Simulation summary

PBE+U gives a neutral O interstitial in ScCu2InO4 (P2/m) (32-atom cell) a total magnetization of the cell of 2 μB and a maximum site-projected spin moment of 0.434 μB. r2SCAN+D3(BJ) predicts that a neutral Li interstitial in SeS2 (C2) (24-atom cell) has a total magnetization of the cell of 1 μB and a maximum site-projected spin moment of 0.292 μB. r2SCAN gives a V(Cd) (q = 0) center in CdP2 (No. 33) (24-atom cell) a total magnetization of the cell of 2 μB and a maximum site-projected spin moment of 0.197 μB. AM05 gives a neutral H interstitial in B2PAs (P-4m2) (32-atom cell) a total magnetization of the cell of 0.924 μB and a maximum site-projected spin moment of 0.075 μB.